Computed values

- TiSi2 (#70), W_Ti at the (001) stacking fault, 1/4[110] shift, indexed in the cell with c > a > b: r2SCAN (remark: not checked against measurements) ΔE_seg (site adjacent to the fault plane, nearest position, negative = segregation favored) -0.090 eV
- bare tungsten(110), reaction CF3COOH → C2OF3* + O* + H* (in which further bonds part too), A = 1.13 nm², P = 10 Pa: transition-state theory on rev-vdW-DF2//r2SCAN+rVV10 (remark: this method missed its lab check on sticking probabilities; other bonds change too) log10 of the net rate per site in s⁻¹ at 150 °C, ignoring competing reactions 4.4, log10 of the net rate per site in s⁻¹ at 250 °C, ignoring competing reactions 4.3, log10 of the net rate per site in s⁻¹ at 350 °C, ignoring competing reactions 4.3, log10 of the net rate per site in s⁻¹ at 450 °C, ignoring competing reactions 4.3
- SiGe (F-43m) with Al replacing 3.7% of the Si atoms (8.7×10²⁰ cm⁻³), ordered alloy, neutral dopants in a periodic supercell, undoped r2SCAN lattice parameters, without SOC: HSE06 on r2SCAN geometries (remark: not checked against measurements) free holes per dopant 1, calculated bandgap of the undoped material 1.100 eV
- amorphous Al2O3 with 7.2 OH/nm², reaction [C6H6N]* + MoCl5 → Cl* + [C6H6N]MoCl4 at a full inhibitor layer of aniline (bound by aniline + OH* → C6H6N* + H2O; 4.5 per nm²), less one molecule per cell,, A = 1.11 nm², P = 10 Pa: transition-state theory on r2SCAN+rVV10 (remark: not checked against measurements; from a constrained structure, not a true saddle; one patch of a glass that a learned potential made; the slab has a lower form; with estimated vibrations) log10 of the net rate per site in s⁻¹ at 250 °C, ignoring competing reactions 1.4, log10 of the net rate per site in s⁻¹ at 400 °C, ignoring competing reactions 0.6, log10 of the net rate per site in s⁻¹ at 550 °C, ignoring competing reactions 0.1
- gaseous Ir(NMe2)2⁻, singlet, anion of: bis(dimethylamido)iridium: ωB97M-V//ωB97X-D3(BJ) E(triplet) − E(singlet) 0.33 eV
- 4-layer stack of BN in Ab Bc Ab Ba stacking, site letters run upward through the stack, cations lowercase and anions uppercase: HSE06 on r2SCAN+rVV10 geometries (remark: not checked against measurements) calculated energy band gap 5.66 eV
- amorphous SiO2 with 4.1 OH per nm², carrying the product of O-H* + Ru(C6H6)(chd) → O-Ru(C6H6)(chd·H)*, reaction Ru(C6H6)(chd·H)* + H2 → RuH(C6H6)(chd·H)* + H* (with that H on an atom that held the fragment, and then RuC12H16 leaves to the gas), A = 1.45 nm², P = 10 Pa: transition-state theory on ωB97M-V//r2SCAN+rVV10 (remark: not checked against measurements; a lower path may exist; one patch of a glass that a learned potential made; the precursor's own reaction is doubtful; the reference surface relaxed to a lower form; the slab has a lower form; with estimated vibrations) Arrhenius activation energy referenced to the adsorbed state at 250 °C 0.75 eV, log10 k_fwd (k_fwd in s⁻¹, adsorbed reactant) at 250 °C 4.8, log10 of the reverse rate constant in s⁻¹ at 250 °C 6.3, log10 of the reaction probability per surface collision at 250 °C -8.8
- CaPtAl (#62), r2SCAN-relaxed structure, b < a < c: r2SCAN with spin–orbit coupling + Boltzmann transport with a constant mean free path (remark: not checked against measurements) three-axis average of the transverse orbital MR at a field-mean free path product of 100 T nm 2.8 %, three-axis average of the transverse orbital MR at a field-mean free path product of 1000 T nm 82 %, orbital magnetoresistance with field parallel to current (average of three axes, B times mean free path = 100 T nm) 1.1 %, orbital magnetoresistance with field parallel to current (average of three axes, B times mean free path = 1000 T nm) 24 %
- bare Ru(0001), RuO4 adsorbed on a full inhibitor layer of 2,2,6,6-tetramethyl-3,5-heptanedione (enol) (bound by Hthd → C11H19O2* + ½ H2; 1.9 per nm²), less one molecule per cell,, 1.57 nm² cell: optB88-vdW//r2SCAN+rVV10 (remark: not checked against measurements; the adsorbed precursor has a lower state, perhaps behind a barrier) adsorption energy of the intact molecule, negative when bound -4.53 eV
- amorphous InGaZnO_x (In/Ga/Zn molar ratio 1/3/6), In atom (bonded to 5 O; 2.79 Å from the defect) at interstitial H (charge +1; as a hydroxyl; nearest metals Zn at 2.5 Å, In at 2.5 Å, Zn at 2.8 Å, In at 2.8 Å and Zn at 2.8 Å): LAK on r2SCAN geometries (remark: such values missed their lab check, which had only other elements; a learned potential made the glass) ¹¹⁵In quadrupole coupling C_Q (eQV_zz/h) 134 MHz
- Al3Lu (Pm-3m), 0.2 at.% excess Al: r2SCAN + dilute-defect thermodynamics (remark: this method missed its lab check on diffusion in compounds) effective activation energy for Al vacancy-mediated diffusion at 300 °C (formation + migration) 2.67 eV, effective activation energy for diffusion via the Lu antisite-vacancy pair at 300 °C (formation + migration) 6.69 eV, Arrhenius activation energy of diffusion by Al interstitials at 300 °C, including defect formation and migration 1.71 eV
- alpha-SnO, Re at the Sn position: r2SCAN+rVV10 Bader charge of the Re atom in charge state 0 1.24 e
- non-crystalline In2O3, In atom (with a share of the trapped electrons; neighbours O at 2.06, 2.06 and 2.09 Å; nearest metal In at 3.23 Å; 2.96 Å from the defect) at interstitial H (charge -1; as a hydroxyl; nearest metals In at 2.6 Å, In at 2.6 Å, In at 2.8 Å, In at 2.9 Å and In at 3.0 Å): r2SCAN (remark: not checked against measurements; a learned potential made the glass; it may ionize in a larger cell; metals trap two of the electrons, and in HSE06 such forms are almost never as stable as charge +1; includes a lasting rearrangement of the glass; without the cell's charged background, about 0.2 eV higher per unit of positive charge; with the core hole its sign may differ) initial-state In 1s core-level shift (CLS) from the mean In binding energy in the defect-free film 0.66 eV, defect-induced initial-state shift in the In 1s binding energy of the same atom 0.44 eV
- Mn at the Σ11 (113)[1-10] symmetric tilt grain boundary in fcc Rh, one solute atom per 0.84 nm²: r2SCAN (remark: not checked against measurements) surface segregation energy from a substitutional site in bulk Rh, solute at its most stable site on either fracture surface (negative if bound) -0.36 eV
- HF-dosed m-ZrO2(-111), initially clean, at an uptake of 1.5 HF nm⁻², simulation cell with a 1.33 nm² cross-section parallel to the surface: HSE06//r2SCAN+rVV10 vacuum level shift relative to the unmodified surface, referenced to the electrostatic potential deep in the slab -0.23 eV
- single Ru adatom on a pseudomorphic Ru monolayer on Ir(111): RPBE (remark: the same calculation in r2SCAN+rVV10 missed its lab check on metal adatoms; the added element's arrangement is assumed) adsorption energy relative to the free atom (negative = bound) -5.158 eV
- Br–Te pair (neutral atoms, isolated), collision: head-on, energy: CM frame, electronic state: lowest found: scalar-relativistic ωB97M-V (remark: not checked against measurements) distance of closest approach at 1000 eV 0.681 Å, distance of closest approach at 3000 eV 0.4786 Å
- Mo (#229), P substitutional: r2SCAN (remark: not checked against measurements) formation energy above that of the most favorable P site 0.00 eV
- H-precovered AlN(0001), reaction GaCH3(g) + H* → GaH(CH3)* (insertion in a surface bond) at a surface Al atom, H-covered to 0.75 monolayer, 1.00 nm² periodic surface cell: HSE06-D3(BJ)//r2SCAN+rVV10 (remark: not checked against measurements) adsorption energy before reaction (negative if bound) -2.99 eV
- superlattice intrinsic stacking fault on (1 1 1) with displacement vector 1/3[-1 -1 2] in L12 Al3Li: RPBE (remark: not checked against measurements) stacking fault energy 0.104 J/m²
- body-centered cubic Ta, Ni substitutional: PBEsol (remark: this method missed its lab check) ΔEf at a hydrostatic volume change ΔV/V0 = -1.5% -137 meV, ΔEf at a hydrostatic volume change ΔV/V0 = +1.5% 130 meV, change in defect formation energy at -2% biaxial strain in the (110) plane -206 meV, change in defect formation energy at +2% biaxial strain in the (110) plane 134 meV, strain-induced shift in formation energy, uniaxial stress along [100], ε = -1% -26 meV, strain-induced shift in formation energy, uniaxial stress along [100], ε = +1% 21 meV
- the gas-phase reaction [InCl2(SH)]2 → 2 InCl2(SH): a collision-limit estimate on ωB97M-V//PBE0-D3(BJ) (remark: not checked against measurements) log10(k∞,max/s⁻¹) at 200 °C 4.7, log10(k∞,max/s⁻¹) at 300 °C 7.4, log10(k∞,max/s⁻¹) at 400 °C 9.4
- the coincidence interface of Cu(111) with O-terminated α-Al2O3(0001), matched at 13:4 surface cells, rotated by 13.9°, Al2O3 strained by -4.2% and -4.2%: RPBE (remark: the same calculation in r2SCAN missed its lab check; an idealized interface; the partner is strained, as a thick film wouldn't be; the bare oxygen-rich face may have a lower form; its electronic or magnetic state is unsure) work of adhesion 3.37 J m⁻²
- Ni3Si (Pm-3m), H migration by the interstitial mechanism: PBEsol on rescaled r2SCAN geometries (remark: not checked against measurements) Em (3D diffusion, without ZPE) 1.35 eV, Em for 3D diffusion (incl. r2SCAN ZPE) 1.35 eV